| Compound | Space group | Case | Theory | Remark | ⁶⁹Ga isotropic hyperfine coupling [MHz] | ⁶⁹Ga anisotropic hyperfine parameter b (A∥ = a + 2b) [MHz] |
|---|---|---|---|---|---|---|
| wurtzite GaN | P63mc | In on Ga's site next to Mn on Ga's site, charge +2, spin 1, about C1 symmetry, nucleus: Ga with 4 N at 1.92 to 2.05 Å, 3.21 Å from the atom with the most spin | PBEsol on HSE06 geometries | the isotropic part lacks core polarization | 25.3 | 2.49 |